formula & space group & case & theory & remark & result \\
\hline
(0001) facet of LaF₃ & - & ligand transfer F* + SiHCl(CH3)2 → H* + SiFCl(CH3)2, which hands H to a top La atom (originally bonded to 9 F), 1.33 nm² surface cell & RPBE//r²SCAN+rVV10 & r2SCAN+rVV10 missed its lab check on barriers; a higher saddle may lie on the way; a lower path may exist; the barrier may be largely the molecule's release from another site; the saddle covers only a later part of the step & ΔE‡ relative to the adsorbed state 1.12 eV; energy of the transition state relative to the isolated reactants 1.50 eV; effective barrier including desorption, defined as the largest rise from any state to a later state 1.50 eV \\
homogeneous gas reaction GeH₄ + SiHCl → GeH₃SiH₂Cl (bond insertion) & - & - & CCSD(T)//ωB97X-D3(BJ) & - & ΔH_rxn at 298 K -197.1 kJ mol⁻¹ \\
quartz-type germania & - & Si substitutional on Ge neighboring a Si substitutional on Ge, charge 0, C1 symmetry, local vibrational mode: the 7th highest of 16, shared by the defect's Si and Si, in a phonon gap & r2SCAN & - & fractional contribution to the mode's kinetic energy from the 2nd largest contributor of 3 oxygen atoms 1.63 Å from the defect's silicon 0.02; fractional contribution to the mode's kinetic energy from the 3rd largest contributor of 3 oxygen atoms 1.63 Å from the defect's silicon 0.02; angle between the c axis and the displacement of one of the two Si atoms in the defect 42 degrees \\
bixbyite indium(III) oxide & - & Ir substitutional on In, charge +1, spin 1/2, on the In site with 6 O at a mean 2.18 Å, about Ci symmetry, nucleus: O with 1 Ir at 2.01 Å and 3 In at 2.21 to 2.29 Å, 2.01 Å from the atom with the most spin, mean of 2 alike & DD-PBE0 on HSE06 geometries & - & isotropic ¹⁷O HFCC -2.26 MHz; anisotropic ¹⁷O hyperfine coupling constant b (A∥ = a + 2b) -7.30 MHz; ¹⁷O nuclear quadrupole coupling e²Qq/h -4.24 MHz; spin-up minus spin-down electron count in the atom's Voronoi cell 0.043 electrons \\
cleavage of the In–N bond by aqueous OH⁻ in the InCl₂(H₂O)-NHIn(OH)₂(H₂O) cluster model of InN & - & 3 additional explicit water molecules, 1 M etchant, hydrolysis & PBE0-D3(BJ)/SMD//B3LYP-D4 & this method missed its lab check; the change with temperature is unreliable; the metal has fewer neighbors than in many solids, so may react far more easily than its film; the metal may hold too few waters; ωB97M-V's barriers on metals are below measured ones; forms with a further bridge, which can be much lower, were left out & log10 k (Eyring, per bond, k in s⁻¹, 80 °C, 1 M etchant) 4.7 \\
nickel & Fm3̄m & I interstitial, ferromagnetic, I takes a site of Ni and pushes that atom out, under 1 bar each of HI and H2, if no compound forms & RPBE & not checked against measurements; the lowest interstitial has a host atom off its site, which may take a high barrier to reach; in the undisturbed crystal it would dissolve less, bind to vacancies more strongly and perhaps move faster; the small cell strains the interstitial, raising its energy & common logarithm of the equilibrium I-to-host atom ratio in solid solution at 100 °C -96.6; common logarithm of the equilibrium I-to-host atom ratio in solid solution at 400 °C -55.1; common logarithm of the equilibrium I-to-host atom ratio in solid solution at 800 °C -35.8 \\
Si₀.₅Ge₀.₅(100) with Si–OH and Ge–H on every dimer, alternating sides along the dimer row & - & surface Si atom (bonded to O, Si and Ge, and to O of the adsorbate; 1.3 Å below the adsorbate-free surface's top heavy atom) beside reacted N2O (split into N2 (with no bond to the surface) and O (on Si)), θ = 0.82 nm⁻² & r²SCAN on r²SCAN+rVV10 geometries & one random arrangement of the alloy; other products may be lower & ground-state QTAIM charge of Si 1.81 e; Bader charge on core-ionised Si, counting the hole's positive charge 1.18 e \\
amorphous phase of In-Ga-Zn-O with 2:3:1 cation stoichiometry & - & O atom (neighbours Ga at 1.86 Å (which has 4 O), Ga at 1.91 Å (4 O), In at 2.10 Å (5 O); 1.48 Å from the defect) at an O vacancy (charge +2; the missing O was bonded to 1 In and 2 Ga; nearest metals Ga at 1.9 Å, In at 2.0 Å, Ga at 2.2 Å, In at 2.9 Å and Ga at 3.6 Å) & HSE06 ΔSCF on r²SCAN geometries & not checked against measurements; a learned potential made the glass; includes a lasting rearrangement of the glass; without the cell's charged background, about 0.2 eV higher per unit of positive charge & O 1s XPS binding energy shift vs. the mean over O atoms in the defect-free film 0.82 eV \\
beta-gallium(III) oxide & - & Ta substitutional on Ga, charge +1, spin 1/2, on the Ga site with 6 O at a mean 2.00 Å, about Cs symmetry, nucleus: O with 3 Ga at 1.89 to 2.08 Å and 1 Ta at 2.14 Å, 2.14 Å from the atom with the most spin, mean of 2 alike & r²SCAN on HSE06 geometries & sensitive to the k-mesh & ¹⁷O nuclear quadrupole coupling e²Qq/h -2.34 MHz; spin-up minus spin-down electron count in the atom's Voronoi cell 0.038 electrons \\
amorphous SiO₂ (OSiMe3: 2.1 nm⁻², OH: 2.1 nm⁻²) & - & O atom (in C5H8O2; bonded to H and C; donating an H bond to O) of reacted acetylacetone (enol) (turned into C6H11O2 (with CH3 from the slab, on Si)), θ = 0.69 nm⁻² & HSE06 ΔSCF on r²SCAN+rVV10 geometries & not checked against measurements; one small patch, and a learned potential made the glass; the surface is metastable, as it has a lower form; other products may be lower & ΔBE of O 1s with respect to O bonded to H and C in isolated gas-phase acetylacetone -0.94 eV \\
a-Ga-Zn-O (cation ratio Ga:Zn = 5:1) & - & Zn atom (bonded to 4 O at 1.94 to 2.06 Å), quenched, defect-free, sample ID 5 & r²SCAN with semicore states & such values missed their lab check; a learned potential made the glass & electric quadrupole interaction constant C_Q(⁶⁷Zn) -15.2 MHz \\
Rh atom inserted into amorphous Si₂N₂O & - & defect charge +3, E_F at mid-gap, mean over cells (lowest-energy site in each) & HSE06 on r²SCAN geometries & not checked against measurements; a learned potential made the glass; the guest binds to a flaw of the glass in some cells & solution energy with a gas-phase Rh atom as reference 2.72 eV \\
a-Ga-Zn-O (cation ratio Ga:Zn = 1:5) & - & Zn atom (bonded to 4 O at 1.87 to 2.17 Å), quenched, defect-free, sample ID 6 & LAK on r²SCAN geometries & such values missed their lab check; a learned potential made the glass & electric quadrupole interaction constant C_Q(⁶⁷Zn) 36.1 MHz \\
amorphous phase of In-Ga-Zn-O with 3:1:1 cation stoichiometry & - & O atom (bonded to 3 In and 1 Zn; to 2 In and 2 Zn without the defect; 2.54 Å from the defect) at an O vacancy (charge +2; the missing O was bonded to 4 In; nearest metals In at 2.2 Å, In at 2.4 Å, In at 2.5 Å, In at 2.8 Å and Zn at 3.3 Å) & HSE06 on r²SCAN geometries & such values missed their lab check; a learned potential made the glass; includes a lasting rearrangement of the glass; the sign means little, as η is near 1 & ¹⁷O C_Q 1.58 MHz \\
diamond (carbon) & - & Be on a lattice site, charge 0, spin 1, about Cs symmetry, nucleus: C with 4 C at 1.54 Å, 4.45 Å from the atom with the most spin, mean of 2 alike & PBEsol on HSE06 geometries & - & ¹³C Fermi contact term a 3.35 MHz; dipolar ¹³C hyperfine coupling constant T (A∥ = a_iso + 2T) 1.31 MHz; spin-up minus spin-down electron count in the atom's Voronoi cell 0.019 electrons \\
gas-phase dissociative electron attachment e⁻ + CuCp(PH3) → Cu(PH3)⁻ (as loosely held pieces) + Cp & - & - & CCSD(T)//ωB97X-D3(BJ) & not checked against measurements & thermochemical onset at 0 K 3.11 eV \\
a-In-Zn-O (cation ratio In:Zn = 1:1) & - & Zn atom (bonded to 4 O at 1.91 to 2.10 Å), quenched, defect-free, sample ID 7 & LAK on r²SCAN geometries & such values missed their lab check; a learned potential made the glass & electric quadrupole interaction constant C_Q(⁶⁷Zn) 25.3 MHz \\
β-Si₃N₄(0001) functionalized with NH₂ at 6.0/nm² and NH at 6.0/nm² & - & band of the rock of NH2 bonded to Hf and Si (mixed with the Si-N stretch of NH2 bonded to Hf and Si; one mode per cell) at the reacting site before the step N-HfCl2(NH2)* + NH3 → N-HfCl(NH2)2* + HCl (earlier: HfCl4 binds at N-H and loses Cl as HCl, then NH3 replaces the grafted group's Cl with NH2, releasing HCl), cell area 1.5 nm² & PBEsol & not checked against measurements & IR band intensity per simulation cell (electric field along the surface normal) 30 km/mol \\
zinc-blende indium(III) phosphide & F4̄3m & Ga substitutional on P, defect charge -1, electron spin 1/2, point symmetry ~C1 & HSE06 & - & net spin magnetization summed over all Ga sites 0.30 electrons; net spin magnetization summed over all In sites 0.34 electrons; net spin magnetization summed over all P sites 0.36 electrons \\
tungsten(VI) oxide & P2₁/c & Re substitutional on W, atoms exchanged with reservoirs of the pure elements & r²SCAN with HSE06 band edges & not checked against measurements & formation energy ΔE_f with the Fermi level at the center of the bandgap 1.70 eV; stable charge state q at midgap E_F 1 e \\
gas-phase proton-transfer reaction WO(OH)₂Cl₂ + H₂O → WO(OH)₃Cl + HCl & - & - & ωB97M-V//ωB97X-D3(BJ) & - & Eckart κ(T) for the highest transition state at T = 100 °C 1; Eckart κ(T) for the highest transition state at T = 200 °C 1; Eckart κ(T) for the highest transition state at T = 300 °C 1; Eckart κ(T) for the highest transition state at T = 400 °C 1 \\
SiH₃CH₃ adsorbed on Co/Si-terminated CoSi(100) precovered with 1.9 (EtCp) per nm² & - & surface cell area 1.56 nm² & r²SCAN+rVV10//rev-vdW-DF2 & the same calculation in rev-vdW-DF2 missed its lab check on clean surfaces; it may split as it lands; the slab's lower magnetic state isn't used; the clean surface's cell may differ in width & shift in adsorption energy vs. the clean surface (positive if weaker) 0.13 eV \\
In on P's site near the interface of Al2O3 on In-terminated InP(001) & - & 4.7 Å into the InP from interface 2, the lower cation-terminated (001) face of InP against Al2O3, at a site bonded to 4 In, Fermi level at the VBM of InP, against tetragonal In and black P & HISS & one site in one model; includes a wider rearrangement of the stack; not converged with the cell's size; a hybrid's energy for a metal is a doubtful reference; not checked against measurements & formation energy (q = +4) 0.64 eV; formation energy (q = +3) 0.99 eV \\
α-AlF3 & R-3c & Li on Al's site & HSE06 & this charge state isn't settled & shortest Li–F separation, defect charge -2 1.92 Å; magnitude of the Li displacement from its lattice site for defect charge -2 0.01 Å \\